First-principles data

MoP [P-6m2] was studied in r²SCAN, where its elongation of the Wulff polyhedron equals 1.01, its Wulff shape flatness equals 1, its weighted surface energy of the Wulff shape equals 2.19 J/m^2, its energy of formation for a particle 5 nanometres in size equals -0.459 eV per atom and its sphericity of the Wulff shape equals 0.95. Within r2SCAN+rVV10, Sc4Ba3O9 [R-3m, no. 166] is found to have an elongation of the Wulff polyhedron of 1.05, a Wulff shape flatness of 1, a surface area fraction of the dominant form on the equilibrium crystal shape of 60 %, a weighted surface energy of the Wulff shape of 1.20 J/m^2, an energy of formation for a particle 5 nanometres in size of -3.453 eV per atom and a sphericity of the Wulff shape of 0.91. La2CaO2 [I4/mmm, no. 139] was studied in r²SCAN, where its elongation of the Wulff polyhedron equals 1, its Wulff shape flatness equals 1.27, its weighted surface energy of the Wulff shape equals 0.49 J/m^2, its energy of formation for a particle 5 nanometres in size equals -2.301 eV per atom, its sphericity of the Wulff shape equals 0.88 and its proportion of the equilibrium crystal habit covered by {001} faces equals 13 %. Within r²SCAN, HgFe4Mn [Cmcm, no. 63] is found to have an elongation of the Wulff polyhedron of 1.02, a Wulff shape flatness of 2.95, a surface area fraction of the dominant form on the equilibrium crystal shape of 60 %, a weighted surface energy of the Wulff shape of 0.95 J/m^2, an energy of formation for a particle 5 nanometres in size of 0.197 eV per atom and a sphericity of the Wulff shape of 0.74. Hf5Sc2RbN8 [P-3m1, no. 164] was studied in r²SCAN, where its elongation of the Wulff polyhedron equals 1, its surface area fraction of the dominant form on the equilibrium crystal shape equals 68 % and its sphericity of the Wulff shape equals 0.63. Within r²SCAN, ScPd4Cd3 [I4/mmm] is found to have an elongation of the Wulff polyhedron of 1, a Wulff shape flatness of 1.05, a weighted surface energy of the Wulff shape of 1.24 J/m^2, an energy of formation for a particle 5 nanometres in size of -0.449 eV per atom, a sphericity of the Wulff shape of 0.95 and a proportion of the equilibrium crystal habit covered by {001} faces of 6 %. Within r²SCAN, Sc4ZrN4 [I4/m] is found to have an elongation of the Wulff polyhedron of 1, a Wulff shape flatness of 1.07, a surface area fraction of the dominant form on the equilibrium crystal shape of 64 %, a weighted surface energy of the Wulff shape of 1.46 J/m^2, an energy of formation for a particle 5 nanometres in size of -1.721 eV per atom and a sphericity of the Wulff shape of 0.82. Within r2SCAN+rVV10, Cd6Mg2Ca [Immm, no. 71] is found to have an elongation of the Wulff polyhedron of 1, a Wulff shape flatness of 1.37, a surface area fraction of the dominant form on the equilibrium crystal shape of 40 %, a weighted surface energy of the Wulff shape of 0.85 J/m^2, an energy of formation for a particle 5 nanometres in size of -0.007 eV per atom and a sphericity of the Wulff shape of 0.94. Ti3La2O9 [C2/m, no. 12] was studied in r²SCAN (remark: with most of the surface rearranged), where its elongation of the Wulff polyhedron equals 1.09, its Wulff shape flatness equals 1.1, its surface area fraction of the dominant form on the equilibrium crystal shape equals 27 %, its weighted surface energy of the Wulff shape equals 1.13 J/m^2 and its energy of formation for a particle 5 nanometres in size equals -3.430 eV per atom. orthorhombic hafnium molybdate was studied in r²SCAN (remark: with most of the surface rearranged), where its elongation of the Wulff polyhedron equals 1.14. Within r²SCAN, VTiC2 [P63/mmc, no. 194] is found to have an elongation of the Wulff polyhedron of 1.32, a Wulff shape flatness of 1, a weighted surface energy of the Wulff shape of 2.36 J/m^2 and an energy of formation for a particle 5 nanometres in size of -0.526 eV per atom. Y5Si3H [P63/mcm, no. 193] was studied in r²SCAN, where its elongation of the Wulff polyhedron equals 1, its Wulff shape flatness equals 1.27, its surface area fraction of the dominant form on the equilibrium crystal shape equals 34 %, its weighted surface energy of the Wulff shape equals 1.26 J/m^2, its energy of formation for a particle 5 nanometres in size equals -0.587 eV per atom and its sphericity of the Wulff shape equals 0.96.